* amorphous In-Ga-O with In:Ga = 1:2, In atom (bonded to 5 O; 3.66 Å from the defect) at an O vacancy holding one H (charge -1; as H on metal; the missing O was bonded to 2 Ga; nearest metals Ga at 1.4 Å, Ga at 1.7 Å, Ga at 2.6 Å, In at 2.9 Å and In at 3.5 Å): r²SCAN (remark: such values missed their lab check, which had only other elements; a learned potential made the glass; metals trap two of the electrons, and in HSE06 such forms are almost never as stable as charge +1) ¹¹⁵In nuclear quadrupole coupling constant (C_Q) -195 MHz, EFG asymmetry parameter η 0.56
* atomic Cl adsorbed on Si-terminated MnP-type RhSi(011) (axes b < a < c) precovered with 4.4 CH2CHCH2 per nm², in-plane cell area 1.58 nm²: optB88-vdW//rev-vdW-DF2 (remark: the same calculation in rev-vdW-DF2 missed its lab check on clean surfaces; the layer rearranges into a higher form than its reference, and a lower one may exist) adsorption energy ΔE_ads (exothermic negative) -2.92 eV, ΔΔE_ads vs. clean surface (positive = weaker binding) 0.72 eV
* 4H-SiC (P63mc, hexagonal), (Cl_C–C_Si) defect complex, 4H polytype, charge 0, spin 1/2, on the hexagonal site of C and the quasi-cubic site of Si, about Cs symmetry, nucleus: Si with 4 C at 1.88 to 1.89 Å, 2.65 Å from the atom with the most spin: HSE06 net spin within the atom's Voronoi cell 0.056 electrons, PAW-sphere s spin population of the atom 0.003 electrons, local p-channel spin population (PAW-sphere projection) 0.001 electrons, integrated d spin density inside the atomic PAW sphere 0.014 electrons
* amorphous SiO2 of low density, reaction Si-O + HCl → Si-Cl + H-O of one molecule with one Si-O bond, mean over 3 typical bonds: rev-vdW-DF2 on r2SCAN+rVV10 geometries (remark: the same calculation in r2SCAN+rVV10 missed its lab check on reaction energies; the glass is a bond-switching model) energy of the product minus that of the free molecule plus the empty glass 1.00 eV
* bare Al(111) slab, surface Al atom (bonded to 5 Al, and to O and N of the adsorbate; 0.4 Å above the adsorbate-free surface's top heavy atom) beside intact adsorbed N2O, surface concentration Γ = 0.91 nm⁻²: RPBE ΔSCF on r2SCAN+rVV10 geometries (remark: its lab check passed, but had no case like this; at best metastable, as a reacted form is lower) binding energy of the Al 2p3/2 photoemission line (zero at the Fermi level, calibrated using one measured line) 73.15 eV, Al 2p3/2 relative binding energy (substrate line set to zero) 0.51 eV
* tetragonal gallium aluminum antimonide (GaAlSb2) (P-4m2, tetragonal), Hf_Ga, alloy with ordered site occupancies: G0W0 from r2SCAN + r2SCAN+rVV10 relaxation energies (remark: spin-orbit coupling matters here, and is left out; less sure for a partly filled d or f shell; not converged with the cell's size; not checked against measurements) donor level (+1/0) above Ev 0.97 eV
* gaseous dimethylsilane (SiH2Me2), C atom (bonded to 3 H and Si; one of 2 alike), isolated gas-phase molecule: all-electron r2SCAN ΔSCF on r2SCAN+rVV10 geometries C 1s binding energy shift relative to C bonded to 4 H in gas-phase CH4 -0.71 eV
* gas-phase ion-pair formation e⁻ + BCl2(iPr-amd) → BCl(iPr-amd)⁺ + Cl⁻ + e⁻, iPr-amd: N,N'-diisopropylacetamidinato: PBE0-D3(BJ)//ωB97X-D3(BJ) (remark: not checked against measurements) reaction threshold energy from thermochemistry at 0 K 6.16 eV
* gaseous TeMe(NiPr2), name: (diisopropylamido)(methyl)tellurium: G0W0@ωB97X-D3(BJ)//ωB97X-D3(BJ) (remark: not checked against measurements) BE of occupied level 20 (levels counted from the highest, degeneracies grouped) 23.2 eV, BE of occupied level 21 (levels counted from the highest, degeneracies grouped) 24.9 eV, BE of occupied level 22 (levels counted from the highest, degeneracies grouped) 27.5 eV
* hydroxylated anatase TiO2 (001) facet with 4.7 singly coordinated OH groups per nm², N atom (bonded to 2 C and Si) of intact adsorbed SiMe2(NMe2)2, surface concentration Γ = 0.78 nm⁻²: HSE06 ΔSCF on r2SCAN+rVV10 geometries (remark: its lab check passed, but had no case like this; the real surface's full reconstruction is left out; at best metastable, as a reacted form is lower) N 1s BE (vs. E_vac of the adsorbate-free surface, one-point calibration to experiment) 403.94 eV
* gaseous Fe(iPr-amd), name: (N,N'-diisopropylacetamidinato)iron: G0W0@ωB97X-D3(BJ)//ωB97X-D3(BJ) (remark: not checked against measurements; a ground state's spin is unsure) BE of occupied level 19 (levels counted from the highest, degeneracies grouped) 12.9 eV, BE of occupied level 20 (levels counted from the highest, degeneracies grouped) 13.2 eV, BE of occupied level 21 (levels counted from the highest, degeneracies grouped) 13.6 eV, BE of occupied level 22 (levels counted from the highest, degeneracies grouped) 13.7 eV, BE of occupied level 23 (levels counted from the highest, degeneracies grouped) 13.7 eV, BE of occupied level 24 (levels counted from the highest, degeneracies grouped) 13.7 eV
* a C dangling bond (backed by three C) near the interface of SiO2 on diamond(111), 0.7 Å into the diamond from interface 1, total charge 0, reaction: C• + H2 → C-H + H: LC-ωPBE (remark: one path at one site in one model; not checked against measurements) EIS relative to neutral DB + H2(g) 0.10 eV, energy at the top of the minimum-energy path relative to the unreacted neutral dangling bond and isolated H2 0.72 eV, relative energy of the final state (zero: separated neutral dangling bond and H2 gas molecule) -0.01 eV, ΔE of reaction, isolated reactants to isolated products -0.07 eV
* Si2N2O with an amorphous structure, reaction Si-O + H2S → Si-SH + H-O of one molecule with one Si-O bond, attack on Si bonded to 1 O and 3 N, cleaving one typical 1.64 Å bond to O that bridges 2 Si at 114°: r2SCAN on r2SCAN+rVV10 geometries (remark: barely checked against measurements; a learned potential made the glass; probably about 0.2 eV too low, to judge by coupled cluster on molecules; the highest of 2 saddles; the attacked bond doesn't fully break) TS energy (relative to the isolated molecule and bare glass) 4.01 eV
* transition state in the aqueous cleavage of the Zn-O bond of Zn(OH)(H2O)2-OZn(OH)(H2O)2 (a cluster model of an oxide of In, Ga, Zn or Sn, such as IGZO or ITO) by acid hydrolysis with H3O⁺, 3 further explicit waters, etchant at 1 mol/L, hydrolysis; at this point: Zn-O breaks: ωB97M-V/SMD//B3LYP-D4 Wiberg bond order between the central Zn and the leaving O 0.04
* t-HfO2:Ag (P42/nmc) with 6.25% Ag on the cation sublattice and 4.69% charge-compensating V_O on the O sublattice, fully relaxed, single Hf30Ag2O61 SQS: LDA (remark: not checked against measurements; the tetragonal cell is distorted, and is tetragonal only on average) ⟨ε∞⟩ 5.14
* decomposition of RhCl(CO)2* to RhCl(CO)* + CO* on the (110) face of RhAl terminated by both aluminum and rhodium and carrying 15.8 Al adatoms per square nanometer, in-plane cell area 1.01 nm²: harmonic transition-state theory on RPBE//rev-vdW-DF2 (remark: the surface itself rearranges; a bond is so stretched that an adsorbate may be little more than its pieces; an adsorbed state may be short-lived; it may split as it lands; the barrier may be far too high, as the path may not begin at the reactant's lowest pose; the saddle has no imaginary mode on a rigid slab; may be too fast, as any rise to the separated fragments isn't counted) log10 of the forward rate coefficient in s⁻¹ at 200 °C 8.9, log10 of the forward rate coefficient in s⁻¹ at 300 °C 9.5, log10 of the forward rate coefficient in s⁻¹ at 400 °C 9.9
* S replacing a dangling-bond N atom whose three back-bonds go to Ga, near the SiO2/Al0.25Ga0.75N interface on the polar faces of Al0.25Ga0.75N, interface 2 (SiO2 on N-polar Al0.25Ga0.75N(000-1)), 1.1 Å into the Al0.25Ga0.75N: r²SCAN (remark: one site in one model; not checked against measurements) passivation reaction energy (negative if exothermic) exchanging atoms with orthorhombic S8 and N2 molecules (Fermi level at mid-gap of Al0.25Ga0.75N) -1.33 eV
* product adduct of the vapor-phase abstraction step Nb(CH3O)5 + OH → Nb(CH3O)4(HCHO) + H2O, doublet state: PBE0-D3(BJ)//ωB97X-D3(BJ) (remark: not checked against measurements) ΔH_298 with respect to the isolated reactants -147.3 kJ mol⁻¹
* wurtzite AlN (P63mc), O on N's site next to Ti on Al's site, charge +1, spin 1/2, about Cs symmetry, nucleus: Al with 4 N at 1.87 to 1.90 Å, 3.16 Å from the atom with the most spin, mean of 2 alike: HSE06 (remark: the isotropic part lacks core polarization) principal ²⁷Al hyperfine coupling of smallest magnitude 10.2 MHz, intermediate-magnitude principal value of the ²⁷Al hyperfine tensor 10.7 MHz, ²⁷Al principal hyperfine constant Aii (largest in magnitude) 13.5 MHz
* β-Si3N4(0001) slab with 6.0 NH2 and 6.0 NH surface sites per nm², reaction N-Si(SiCl3)Cl2* + NH2 → N-Si(SiCl3)Cl(NH2)* + Cl (ligand's substitution by a radical; following N-H* + Si2Cl6 → N-Si(SiCl3)Cl2* + HCl; the grafted Si is bonded to one NH of the surface; SiCl3 = trichlorosilyl), in-plane supercell area of 1.50 nm²: r2SCAN+rVV10 (remark: so low a frequency is only rough) saddle-point imaginary-mode frequency (lower bound) 169 1/cm
* amorphous HfO2 with 6.7 OH per nm², C atom (in CH3Cl2Si; bonded to 3 H and Si) of reacted SiMeCl3 (split into CH3Cl2Si (on O) and Cl (on Hf)), coverage 0.84 per nm²: HSE06 ΔSCF on r2SCAN+rVV10 geometries (remark: its lab check passed, but had no case like this; one small patch, and a learned potential made the glass; other products may be lower) C 1s BE (vs. E_vac of the adsorbate-free surface, one-point calibration to experiment) 289.08 eV
* amorphous multicomponent oxide with In, Ga and Zn cations in a mole ratio of 4:1:1, O atom (neighbours In at 2.15 Å (which has 6 O), In at 2.18 Å (6 O), Zn at 2.20 Å (5 O), In at 2.24 Å (6 O)), defect-free, melt-quenched sample 6, broadened by 1 eV, energy scale aligned to the experimental peak of ZnO: r2SCAN with half a core hole (remark: not checked against measurements; a learned potential made the glass) O K-edge σ_abs at peak 1 of 2 1.40 Mb, oxygen K-edge photoabsorption cross section at peak 2 of 2 1.03 Mb
* tetragonal iridium oxide (IrO2) (P42/mnm, tetragonal), S at a vacancy trap on the Ir sublattice, S coordinated by 3 O, vacancy formation energy included, S referenced to S2 gas and removed Ir to elemental Ir: r²SCAN (remark: not checked against measurements) solution energy without ZPE correction 2.36 eV, ZPE-corrected solution energy 2.42 eV
* tetragonal tantalum arsenide (TaAs) (I41md, tetragonal), freestanding NW (wire axis ∥ [100], D = 1.24 nm), 24 atoms per unit cell, composition Ta12As12, T = 300 K, transport along the wire axis: RPBE on rescaled r2SCAN geometries (remark: not checked against measurements; partly reconstructed from the ideal cut) ballistic conductance Gb 2.23 G₀, ballistic electrical conductance divided by cross-section area 0.140 ×10¹⁵ S/m², ballistic conductance per unit area normalised by its bulk value 3.46, CRTA conductivity divided by the bulk value at identical τ 0.862, majority-spin fraction of the ballistic conductance 60 %